{"formula": "Ir2USi2", "sg": "I4/mmm", "xc": "Meep, on r2SCAN", "image contrast of the mask's dense lines [%]": 97.8, "best focus (BF) difference between two pitches on the photomask [nm]": 5.5}
{"formula": "LaMn2Si2", "sg": "I4/mmm", "xc": "Meep, on r2SCAN", "image contrast of the mask's dense lines [%]": 94.0, "best focus (BF) difference between two pitches on the photomask [nm]": 7.6}
{"formula": "Sc3Sn", "sg": "P63/mmc", "xc": "Meep, on r2SCAN", "image contrast of the mask's dense lines [%]": 91.9, "best focus (BF) difference between two pitches on the photomask [nm]": 11.3}
{"formula": "Tl7Gd3", "sg": "Cmmm", "xc": "Meep, on r2SCAN", "image contrast of the mask's dense lines [%]": 93.1, "best focus (BF) difference between two pitches on the photomask [nm]": 15.7}
{"formula": "NbCaN2", "sg": "R-3m", "xc": "Meep, on r2SCAN", "image contrast of the mask's dense lines [%]": 99.6, "best focus (BF) difference between two pitches on the photomask [nm]": 11.2}
{"formula": "InBi", "sg": "F-43m", "xc": "Meep, on r2SCAN+rVV10", "image contrast of the mask's dense lines [%]": 93.4, "best focus (BF) difference between two pitches on the photomask [nm]": 16.8}
{"formula": "Ga5Rh", "sg": "I4/mcm", "xc": "Meep, on r2SCAN", "image contrast of the mask's dense lines [%]": 91.8, "best focus (BF) difference between two pitches on the photomask [nm]": 13.9}
{"formula": "V2Ti3Ge3", "sg": "P63/mcm", "xc": "Meep, on r2SCAN", "image contrast of the mask's dense lines [%]": 95.6, "best focus (BF) difference between two pitches on the photomask [nm]": 5.6}
{"formula": "GdIrGe", "sg": "Pnma", "xc": "Meep, on r2SCAN", "image contrast of the mask's dense lines [%]": 95.9, "best focus (BF) difference between two pitches on the photomask [nm]": 5.6}
{"formula": "Al3Ir", "sg": "P63/mmc", "xc": "Meep, on r2SCAN", "image contrast of the mask's dense lines [%]": 93.0, "best focus (BF) difference between two pitches on the photomask [nm]": 5.7}
{"formula": "In4Mg7La3", "sg": "Immm", "xc": "Meep, on r2SCAN+rVV10", "image contrast of the mask's dense lines [%]": 93.9, "best focus (BF) difference between two pitches on the photomask [nm]": 18.9}
{"formula": "RhV", "sg": "Cmmm", "xc": "Meep, on r2SCAN", "image contrast of the mask's dense lines [%]": 91.1, "best focus (BF) difference between two pitches on the photomask [nm]": 14.4}
{"formula": "InV3N", "sg": "Pm-3m", "xc": "Meep, on r2SCAN", "image contrast of the mask's dense lines [%]": 92.9, "best focus (BF) difference between two pitches on the photomask [nm]": 7.8}
{"formula": "GdCaSb", "sg": "I4/mmm", "xc": "Meep, on r2SCAN", "image contrast of the mask's dense lines [%]": 93.1, "best focus (BF) difference between two pitches on the photomask [nm]": 10.6}
{"formula": "RbHg2In4", "sg": "I4/mmm", "xc": "Meep, on r2SCAN+rVV10", "image contrast of the mask's dense lines [%]": 96.6, "best focus (BF) difference between two pitches on the photomask [nm]": 22.1}
{"formula": "Bi5InHg2", "sg": "Cm", "xc": "Meep, on r2SCAN+rVV10", "image contrast of the mask's dense lines [%]": 93.5, "best focus (BF) difference between two pitches on the photomask [nm]": 18.0}